* anti-K2NiF4-type Ba4As2O, neutral Ba vacancy, Ba-rich chemical potential, lattice site 4c, frac. coords. [0, 0.5, 0]: r2SCAN+rVV10 formation energy 3.4 eV
* α-Al2O3 (R-3c), La on Al's site next to a vacancy of O: HSE06 binding energy (positive if they attract) (La_Al(0) + v_O(+2) → La_Al–v_O(+2)) 2.60 eV, binding energy (positive if they attract) (La_Al(0) + v_O(+1) → La_Al–v_O(+1)) 1.86 eV, binding energy (positive if they attract) (La_Al(0) + v_O(0) → La_Al–v_O(0)) 1.23 eV, binding energy (positive if they attract) (La_Al(0) + v_O(-1) → La_Al–v_O(-1)) 2.16 eV, binding energy (positive if they attract) (La_Al(0) + v_O(-2) → La_Al–v_O(-2)) 2.08 eV